{"compound": "zinc-blende ZnSe", "space_group": "F-43m, no. 216", "system": "+0.5% biaxial strain in the (001) plane", "method": "GGA-PBE", "remark": "doubtful", "strain along the (001) plane normal [%]": -0.559}